First-principles data

We ran HSE12s on NiCo2In3 (P4/mmm) (remark: doubtful) and found that its incompressibility is 93 GPa.